Simulation summary

## SnSi2 (Imm2)
PET-MAD-S 1.6 (machine-learned potential) results
lowest q = 0 optical phonon frequency ν_opt (minus sign if imaginary): 75.46 cm⁻¹

## Nb3NiZn (I4mm), -1.6% uniaxial strain along [100]
PET-OMAD-S (machine-learned potential) results
average volume per atom: 15.4 A^3/atom

## Sb6TeSe5 (P3m1)
PBE+D3(BJ) results
E_form: -0.21 eV per atom

## Sc2TaSbN4 (P-6m2)
PET-MAD-S 1.6 (machine-learned potential) results
remark: without LO-TO splitting
maximum zone-center phonon frequency (no LO-TO splitting): 679 cm⁻¹

## BiSb3Se2Te4 (R3m), (0001) plane strained biaxially by -1.5%
PBE+D3(BJ) results
lattice constant c: 59.80 angstrom
density: 6.934 g/cm3
mean nearest-neighbour distance: 2.988 angstrom
shortest center-to-vertex distance in the Bi coordination polyhedron: 3.028 angstrom
longest Bi bond length in the first coordination shell: 3.058 angstrom
lattice strain Δd/d0 of the (0001) planes: 1.657 %

## Mg4SSeTe2 (P3m1)
DFT-LDA results
E_form: -1.08 eV per atom

## TiO2 (P6_222)
HSEsol results
computed electronic band gap: 5.01 eV
experiment: TiO2 (anatase, I41/amd): band gap 3.2 eV

## Ti4Co7Ge3Si3 (R3m)
GGA-PBEsol results
average volume per atom: 12.3 A^3/atom

## NbCl4 (C2/m)
PBE+D3(BJ) results
computed min. direct gap: 1.025 eV

## Ni3Au3Sn2 (R-3m), (10-10) plane strained biaxially by +2%
r²SCAN results
lattice constant c: 24.63 angstrom
density: 12.70 g/cm3
mean nearest-neighbour distance: 2.596 angstrom
shortest center-to-vertex distance in the Sn coordination polyhedron: 2.480 angstrom
longest Sn bond length in the first coordination shell: 2.958 angstrom
lattice strain Δd/d0 of the (10-10) planes: -2.765 %

## AgCuCl2 (P3m1), +1.2% biaxial strain in the (0001) plane
r²SCAN results
directional harmonic mean hole mass ⟨1/mh*⟩⁻¹: 1.202 m0

## VSnS4 (P-3m1)
HSE results
maximum site-projected spin moment: 1.077 μ_B

## MgMn (Pm-3m), on the lattice of LiMg
AM05 results
computed electronic band gap: 0.00 eV

## ordered PbZr0.5Ti0.5O3 (P4mm)
PBE0 results
computed electronic band gap: 4.42 eV

## ordered Hf0.5Zr0.5WMo (Imm2)
rev-vdW-DF2 results
computed electronic band gap: 0.00 eV

## ordered Zr0.5Ti0.5CrFe (Amm2), (010)-plane biaxial strain: -3%, cell clamped out of plane
GGA-PBE results
density of states within about 0.4 eV of the Fermi energy: 1.076 states/eV per atom
spin polarization near the Fermi level: -2.04 %
maximum site-projected spin moment: 0.869 μ_B
strain energy Es: 32.79 meV per atom
mean biaxial stress (tension positive): -13.41 GPa

## TiSi3O8 (P3m1), (10-10) plane strained biaxially by +4.5%
HSE results
computed min. direct gap: 5.515 eV

## bcc Nb
LAK results
density of states within about 0.2 eV of the Fermi energy: 1.524 states/eV per atom
average vF: 5.469 10⁵ m/s

## Y3VO7 (C222_1)
PBE+U results
average volume per atom: 13.0 A^3/atom

## TaS2, isolated sheet
r²SCAN results
lowest q = 0 optical phonon frequency ν_opt (minus sign if imaginary): 223.2 cm⁻¹

## NbSTe, isolated sheet, constrained to the PtSTe lattice
r²SCAN results
remark: doubtful
work function φ: 5.22 eV

## Cu3Au-type PtNi3
PW91 results
net magnetization: 0.62 μ_B/atom
experiment: saturation moment per atom 0.415 μB (Cu3Au type, 0 K, ordered state)

## Hf2GeSiO8 (I-4)
GGA-PBE results
computed electronic band gap: 4.64 eV

## Ta5Ge3 (I4/mcm), -1% biaxial strain in the (001) plane
GGA-PBEsol results
computed electronic band gap: 0.00 eV
experiment: unstrained Ta5Ge3 (α, I4/mcm): band gap 0 eV (metallic, no gap)